First-principles data

r²SCAN+rVV10 run on B-doped wurtzite GaN with B on 8.33% of cation sites, (0001) film at +2% biaxial strain, one quasi-random Ga44B4N48 cell (remark: not checked against measurements) finished: longitudinal wave velocity along the c axis at constant electric displacement = 8.13 km/s
HSE06-D3(BJ)//r²SCAN+rVV10 run on p(2×2) asymmetric-dimer structure of clean Si0.5Ge0.5(100), reaction GeH4 → GeH3* + H*, 1.22 nm² cell (remark: not checked against measurements; one random arrangement of the alloy) finished: reaction energy with the products still adsorbed, referenced to the separated reactants = -1.84 eV
PBEsol ΔSCF on r²SCAN+rVV10 geometries run on bare (110)-oriented tungsten surface, C atom (bonded to 3 H and C; one of 2 alike) of intact adsorbed tricarbonyl(2,3-dimethylbutadiene)ruthenium, coverage 0.88 per nm² (remark: its lab check passed, but had no case like this; at best metastable, as a reacted form is lower; a charge-transfer final state, so the main line may lie higher) finished: C 1s binding energy (referenced to the Fermi level, calibrated to one measured line) = 285.04 eV
r2SCAN meta-GGA run on InGaZnO4 quenched into the amorphous state at 270 K ps⁻¹, O atom (bonded to 1 In, 1 Ga and 1 Zn; 2.77 Å from the defect) at interstitial H (charge -1; as H on metal; nearest metals In at 1.8 Å, Zn at 2.1 Å, In at 2.8 Å, Ga at 3.1 Å and Zn at 3.3 Å) (remark: such values missed their lab check; a learned potential made the glass; usually not the lowest form at this charge; includes a lasting rearrangement of the glass) finished: ¹⁷O C_Q = -3.22 MHz, asymmetry parameter η of the electric field gradient tensor = 0.82
r2SCAN meta-GGA run on Cu (Fm-3m, #225), substitutional Al-P pair (both on Cu sites), 108-site supercell, 4.40 Å apart, on lattice sites 4.37 Å apart, sharing 2 host neighbours finished: minimum P-Cu distance = 2.51 Å, displacement of P from the ideal lattice site = 0.02 Å
B2GP-PLYP-D3(BJ)//ωB97X-D3(BJ) run on dissociative attachment of a free electron to CF3OH (gas phase, products CF3O⁻ and H), parent molecule: trifluoromethanol (remark: not checked against measurements) finished: reaction threshold energy from thermochemistry at 0 K = 0.47 eV
r²SCAN+rVV10 run on freestanding ZrO2 membrane with (111) faces and 5 cation layers, derived from the polar oIII polymorph (Pca2_1), polar axis c, with 1 × (O replaced by 2 F) on each face per 46 Å² cell (remark: not checked against measurements; it may have no barrier to the lower form; only metastable) finished: vertical distance from cation layer 1 to cation layer 2, counted from the surface with positive bound charge = 2.933 Å, vertical distance from cation layer 2 to cation layer 3, counted from the surface with positive bound charge = 2.997 Å, vertical distance from cation layer 3 to cation layer 4, counted from the surface with positive bound charge = 2.999 Å, vertical distance from cation layer 4 to cation layer 5, counted from the surface with positive bound charge = 3.008 Å
ωB97M-V/SMD//B3LYP-D4 with no outer waters and a literature proton hydration energy run on aqueous equilibrium [WO2F(OH)2(H2O)]⁻ ⇌ [WO3F(OH)]²⁻ + H2O + H⁺ (remark: this method missed its lab check; the method's mean absolute error on like measurements is 4.1 log units) finished: pKa value at 25 °C = 9.3, standard reaction Gibbs energy at 25 °C = 53.2 kJ/mol
LAK on r²SCAN geometries run on amorphous In-Ga-Zn oxide (In:Ga:Zn = 10:1:1), In atom (bonded to 5 O and 1 H; to 6 O without the defect; 2.08 Å from the defect) at an O vacancy holding one H (charge +1; as H on metal; the missing O was bonded to 4 In; nearest metals In at 2.0 Å, In at 2.3 Å, In at 2.6 Å, In at 2.7 Å and Ga at 3.4 Å) (remark: such values missed their lab check, which had only other elements; a learned potential made the glass) finished: indium-115 quadrupolar coupling C_Q = -90 MHz
r²SCAN on r²SCAN+rVV10 geometries run on O-covered Mo(110) (0.50 ML, threefold sites, 2×1), surface Mo atom (bonded to 2 O and 10 Mo, and to O of the adsorbate; 1.1 Å below the adsorbate-free surface's top heavy atom) beside intact adsorbed tricarbonyl(2,3-dimethylbutadiene)ruthenium, coverage 0.89 per nm² (remark: at best metastable, as a reacted form is lower) finished: ground-state Bader charge of Mo = 0.79 e, net Bader charge of the core-ionized molybdenum atom, core-hole charge included = 0.33 e
DFT (PBEsol) run on Th-doped Σ11 (113)[1-10] symmetric tilt grain boundary in fcc Ir, one solute atom per 0.86 nm² (remark: only its sign in r2SCAN was checked against measurements) finished: Rice-Wang embrittlement energy per solute atom, signed negative for embrittlers and positive for cohesion enhancers, solute at its lowest-energy site on either fracture surface = -3.71 eV
rev-vdW-DF2//r²SCAN+rVV10 run on (0001)-oriented 4H-SiC in which every outermost silicon atom carries one fluorine atom, etch step (*C)3SiF + H(g) → Si-H-C, with the radical bridging the two atoms whose bond has parted (H• breaking the Si-C back bond, from the C side), 0.98 nm² cell (remark: not checked against measurements; on the hexagonally stacked one of this polytype's two terraces) finished: ΔE (separated reactants → product) = 0.82 eV
r²SCAN+rVV10 run on a 5-atom W cluster on α-cristobalite SiO2(101) with 4.9 Si-CH3 per nm², lowest heaped or upright form finished: minimum W–W distance within the cluster = 2.29 Å, closest contact with a surface O atom = 2.28 Å, Q_Bader of the cluster = 0.22 e, total Hirshfeld spin moment of the cluster = 1.8 Bohr magnetons, cluster–support adhesion energy, E_adh (gas-phase cluster fixed in the adsorbed geometry as reference, positive for binding) = 1.64 eV
non-spin-polarized r²SCAN+rVV10//rev-vdW-DF2 in VASP run on the reaction SiFI3* → SiFI2* + I* on NiSi2(111) (remark: the same calculation in rev-vdW-DF2 missed its lab check; these minima needn't be the lowest) finished: activation barrier of the forward step, referenced to the local minimum just before the saddle point = 0.306 eV, reverse activation energy relative to the adjacent product-side local minimum = 1.554 eV
transition-state theory on ωB97M(2)//PBE0-D3(BJ) run on gas-phase reaction InMe2(dmp) + H2O → InMe(OH)(dmp) + CH4, dmp: 3-dimethylaminopropyl (remark: not checked against measurements; the barrier from the reactants' complex may be much higher) finished: log10 k_eff (s⁻¹) per molecule at 100 Pa co-reactant pressure and 200 °C = -5.5, log10 k_eff (s⁻¹) per molecule at 100 Pa co-reactant pressure and 300 °C = -4.1, log10 k_eff (s⁻¹) per molecule at 100 Pa co-reactant pressure and 400 °C = -3.2
transition-state theory on HSE06-D3(BJ)//r²SCAN+rVV10 run on Cl-covered Si(001)-2×1, with one P atom just under the site, reaction GeH4(g) + Cl* → H* + GeH3Cl(g) (exchange with a surface group; the two bonds swap partners) at a surface Si atom, 2.36 nm² cell (remark: not checked against measurements; a lower path may exist; its electronic state is in doubt) finished: log10(rate/s⁻¹) per free site from the gas at 1 Torr, 400 °C = -7.6, log10(rate/s⁻¹) per free site from the gas at 1 Torr, 600 °C = -5.0, log10(rate/s⁻¹) per free site from the gas at 1 Torr, 800 °C = -3.3, log10(rate/s⁻¹) per free site from the gas at 1 Torr, 1000 °C = -2.1